Ta1 Te5 [Cmcm] / r2SCAN, intrinsic part, bands filled at 300 K / σ_SH (r2SCAN): 232 ħ/e S/cm / r2SCAN spin Hall conductivity with spin polarization parallel to the spin current: 230 ħ/e S/cm
BiSnTe [P-3m1] / r2SCAN, intrinsic part, bands filled at 300 K / σ_SH (r2SCAN): 647 ħ/e S/cm / r2SCAN spin Hall conductivity with spin polarization parallel to the spin current: 158 ħ/e S/cm